DFT results

Within DFT (r2SCAN), In5Al (P4/mmm) is found to have a formation enthalpy of 0.07 eV per atom. Within r²SCAN+rVV10, C16H13Cl2P (No. 2) is found to have a per-atom electron population of the occupied C(2p) states of 3.1, a per-atom electron population of the occupied H(1s) states of 0.7, a centre of gravity of the occupied H 1s states with respect to the top of the valence band of -5.47 eV, a per-atom electron population of the occupied P(3p) states of 2.6, a per-atom electron population of the occupied Cl(3p) states of 5.3 and a centre of gravity of the occupied Cl 3p states with respect to the top of the valence band of -3.61 eV. Within DFT (r2SCAN), ScAu8Zn4 (No. 139) is found to have a ħω_p (intraband, unscreened) of 5.51 eV, a minimum Drude plasma frequency over polarization directions of 5.30 eV, a −ε1/ε2 at 633 nm of 1.0, a solar energy absorption of an opaque layer of 27 %, a visible transmittance T_vis at a film thickness of 10 nm of 26 % and a width of the hyperbolic frequency range of 0.00 eV. Within DFT (r2SCAN), Ca2Ni5C3 (P4/mbm) is found to have a theoretical electronic band gap of 0.00 eV.